Crystal & Symmetry & Method & Remark & Mixing enthalpy with respect to Pmc21 Zr2CSi and Pmc21 Hf2CSi [meV/atom] \\
\hline
HfZrCSi & Pmc21 & r²SCAN & doubtful: the cell and its end members may not have kept one structure & -0.461 \\